First-principles data

Zr₂PbGeS₆Se₂ in Cm, #8
functional: HSE06+D3(BJ)
calculated band gap: 0.93 eV

MnCuZn₆ in P4/mmm, #123, biaxially strained by -1% in the (001) plane
functional: GGA-PBEsol
remark: doubtful: it relaxed to a cell whose proportions differ from the given one's by over 8%
calculated band gap: 0.00 eV

Ca₃In₃S₃ICl₂ in Cm, #8
functional: GW (G0W0 from r2SCAN)
calculated band gap: 3.33 eV

Li₄NI in R-3m, #166, using the Li₄NBr cell parameters
functional: DD-RSH-CAM
calculated band gap: 3.16 eV

CsLiWO₄ in I-4, #82
functional: evGW0@PBEsol
calculated band gap: 6.95 eV

TiAl₅ in Amm2, #38
functional: HSE03
calculated band gap: 0.00 eV

YIn2ScN4 in Pm
functional: HSE
calculated band gap: 1.87 eV

rhombohedral KNbO₃ in R3m, #160, +4.5% [11-20] uniaxial strain, lateral dimensions fixed
functional: HSE
calculated band gap: 3.80 eV